DFT results

Crystal & System & Method & Remark & Result \\
\hline
adsorbate-free Mo(110) & surface Mo atom (bonded to 10 Mo, and to 2 C and Co of the adsorbate; 0.2 Å below the adsorbate-free surface's top heavy atom) beside intact adsorbed Co(CO)3(NO), coverage = 0.89/nm2 & PBEsol ΔSCF on r2SCAN+rVV10 geometries & its lab check passed, but had no case like this & Mo 3d5/2 core-level binding energy relative to E_F (calibrated against one experimental peak) 227.40 eV; E_B(Mo 3d5/2) − E_B(substrate Mo 3d5/2) -0.49 eV \\
monoclinic HfO2(001) slab contacted on both sides by TiN(111) & Ti atom (bonded to 4 N at 2.05 to 2.11 Å and 1 O at 2.23 Å; bonded to the added N; in the electrode's outer plane) at interstitial N (1.4 Å outside the electrode's outer plane) in a stack & r²SCAN & one small model of the interface & ground-state net Bader charge on the titanium atom 1.57 e \\
(001)-stacked superlattice of perovskite-structured SrTiO3 and SrZrO3 & 2/2 period, free-standing, orthorhombic Pmc2_1, a_pc ≤ b_pc & r2SCAN+rVV10 & not checked against measurements & unit-cell dimension a 4.020 Å; lattice constant b 4.020 Å; cell parameter along the c axis 3.989 Å; formula unit volume V_fu 64.46 Å3; average bond angle at the anions bridging octahedra 161.1 deg; largest cell-angle deviation Δθ_max from 90° 0.2 deg \\
zinc-blende GaSb & Be-for-Ga substitution, charge -1, Td symmetry, atom: the defect's Be, with 4 Sb as neighbours & r²SCAN & - & largest principal self-force constant with all other atoms frozen 6.03 eV/Å²; self-force constant along the middle principal axis with the rest of the lattice frozen 6.02 eV/Å²; minimum principal value of the onsite force-constant tensor Φ_ii (all other atoms clamped) 6.00 eV/Å² \\